Calculated properties

clean TiN(100) vs. a-SiO2 with 4.1 OH/nm², initial uptake of MoOCl4 after the inhibitor pyridine (100 Pa; a full layer wherever it stays), P_prec = 10 Pa by transition-state theory on r2SCAN+rVV10 (no better than guessing on published processes) (remark: this method missed its lab check on sticking probabilities; first steps on ideal surfaces, not a film's selectivity; one patch of a glass that a learned potential made; the limits are for a further step that takes 1 s or no time; the slab has a lower form; this approach missed its lab check on selectivity; uptake on TiN(100) may be too high) => lower limit of log10 of the uptake rate on TiN(100) over that on SiO2 (550 °C) -0.9, upper limit of log10 of the uptake rate on TiN(100) over that on SiO2 (550 °C) 2.3